compound, symmetry, method, energy of formation [eV/atom]
intermetallic Co4Pd3Cu, #71, MACE-MPA-0 (machine-learned potential), 0.02
LiO2Cl, #63, r²SCAN, -0.79
MgZnPbMnO6, #146, r²SCAN, -1.81
zirconium tantalum carbide ZrTaC2, #164, LDA, -0.80